gas-phase ion-pair formation e⁻ + W(CO)4(SMe2) → W(CO)3(SMe2)⁻ + CO⁺ + e⁻ / r2SCAN-D4//ωB97X-D3(BJ) (remark: not checked against measurements) / reaction threshold energy from thermochemistry at 0 K 14.55 eV
gas-phase EI fragmentation pathway ZrCl₄(C₂H₄) + e⁻ → ZrCl₃(C₂H₄) + Cl⁺ + 2e⁻ / B2GP-PLYP-D3(BJ)//ωB97X-D3(BJ) (remark: not checked against measurements) / reaction threshold energy from thermochemistry at 0 K 16.95 eV
gas-phase dissociative ionization e⁻ + Ru(Me-amd)2(CO) → Ru(Me-amd)(CO)⁺ + Me-amd + 2 e⁻, Me-amd: N,N'-dimethylacetamidinato / PBE0-D3(BJ)//ωB97X-D3(BJ) (remark: not checked against measurements) / reaction threshold energy from thermochemistry at 0 K 9.94 eV
gas-phase dissociative ionization e⁻ + GeH3(OSiMe3) → GeH2(OSiMe3)⁺ + H + 2 e⁻ / r2SCAN-D4//ωB97X-D3(BJ) (remark: not checked against measurements) / reaction threshold energy from thermochemistry at 0 K 10.50 eV
gas-phase DEA reaction GaCl(OH₂) + e⁻ → Ga(OH₂) + Cl⁻ / r2SCAN-D4//ωB97X-D3(BJ) (remark: not checked against measurements) / reaction threshold energy from thermochemistry at 0 K 1.31 eV
reaction MnCl(CO)₂(g) + e⁻ → Mn(CO)₂⁻(g) + Cl(g) / PBE0-D3(BJ)//ωB97X-D3(BJ) (remark: not checked against measurements; a ground state's spin is unsure) / reaction threshold energy from thermochemistry at 0 K 3.40 eV
gas-phase DEA reaction RuOBr₄ + e⁻ → RuBr₄ + O⁻ / r2SCAN-D4//ωB97X-D3(BJ) (remark: not checked against measurements) / reaction threshold energy from thermochemistry at 0 K 2.15 eV
gas-phase dissociative ionization e⁻ + Ru(CO)3(NMe3) → Ru(CO)2(NMe3)⁺ (rearranged) + CO + 2 e⁻ / r2SCAN-D4//ωB97X-D3(BJ) (remark: not checked against measurements) / reaction threshold energy from thermochemistry at 0 K 8.29 eV
reaction MoO₂(NH₂)(g) + e⁻ → MoO₂⁺(g) + NH₂⁻(g) + e⁻ / CCSD(T)//ωB97X-D3(BJ) (remark: not checked against measurements; some of this molecule's thresholds have a large triples correction) / reaction threshold energy from thermochemistry at 0 K 12.00 eV
gas-phase dissociative ionization e⁻ + MeOH → OCH3⁺ (rearranged) + H + 2 e⁻, parent molecule: methanol / PBE0-D3(BJ)//ωB97X-D3(BJ) / reaction threshold energy from thermochemistry at 0 K 11.56 eV
fragmentation of an isolated Mo(CO)₅(N₂) molecule into Mo(CO)₅⁻ and N₂ upon electron attachment / B2GP-PLYP-D3(BJ)//ωB97X-D3(BJ) (remark: not checked against measurements) / reaction threshold energy from thermochemistry at 0 K -1.02 eV
gas-phase dissociative electron attachment e⁻ + Rh(iPr-amd)(CO)2 → Rh(CO)2⁻ + iPr-amd, iPr-amd: N,N'-diisopropylacetamidinato / ωB97M-V//ωB97X-D3(BJ) (remark: not checked against measurements) / reaction threshold energy from thermochemistry at 0 K 2.13 eV
gas-phase dissociative ionization e⁻ + AlMe(NHtBu) → Al(NHtBu) + CH3⁺ + 2 e⁻ / B2GP-PLYP-D3(BJ)//ωB97X-D3(BJ) (remark: not checked against measurements) / reaction threshold energy from thermochemistry at 0 K 11.42 eV
gas-phase DEA reaction MnI(CO)₂ + e⁻ → Mn(CO)₂ + I⁻ / ωB97M-V//ωB97X-D3(BJ) (remark: not checked against measurements) / reaction threshold energy from thermochemistry at 0 K 0.31 eV
gas-phase ion-pair formation e⁻ + HMe-amd → CH3NCCH3⁺ + NHMe⁻ + e⁻, parent molecule: N,N'-dimethylacetamidine / CCSD(T)//ωB97X-D3(BJ) (remark: not checked against measurements) / reaction threshold energy from thermochemistry at 0 K 9.03 eV
gas-phase DEA channel BH₂(AsH₃) + e⁻ → BH(AsH₃)⁻ (rearranged) + H / CCSD(T)//ωB97X-D3(BJ) (remark: not checked against measurements; the neutral has a lower form) / reaction threshold energy from thermochemistry at 0 K 0.48 eV